Simulation summary

At the HSE06 level, Pb2CdS3 (Immm) shows a calculated smallest direct gap of 1.798 eV and a hole mass (harmonic mean over directions) of 0.295 m_e.
According to GW (G₀W₀@r²SCAN), an iron atom occupying a rhodium lattice site (7-fold site) in As5Nb4Rh5 (C2) (1 in every 10 substituted) has a calculated widest gap near the Fermi level of 0.516 eV and a calculated gap between filled and empty levels of 0.516 eV.
At the TASK level, a nickel atom occupying an iridium lattice site in H6IrNaPb (F-43m) (1 in every 4 substituted) shows a net spin moment of the cell of 1 μB and a largest spin moment on one atom of 0.417 μB.
According to r2SCAN, a tungsten atom occupying a ruthenium lattice site in Ba2LaO6Ru (R-3) (1 in every 4 substituted) (remark: not the ground state) has a lattice constant a of 6.089 Å, a lattice constant c of 14.72 Å, a mean distance from the doped site to its 6 nearest neighbours of 1.928 Å and a change in volume per atom of 0.409 %.
According to PET-OMat-S (machine-learned potential), Pb4Sn4Se3Te5 (Cm) has a formation energy of -0.40 eV/atom.
According to PET-OMAD-S (machine-learned potential), the (10-10) surface of BaMgAu2Zn2 (P-3m1) (15.6 Å film) has a surface energy of 0.94 J/m2.
According to PBEsol, the (100) surface of BaLaNiRuO6 (I-4) (5.5 Å film) has a surface energy of 0.96 J/m2.
At the HSE06 level, In substituting for Au in Pd2Au2Bi (P4/mbm) (1 in 12) shows a density of states within about 0.4 eV of the Fermi level of 0.321 states/eV per atom.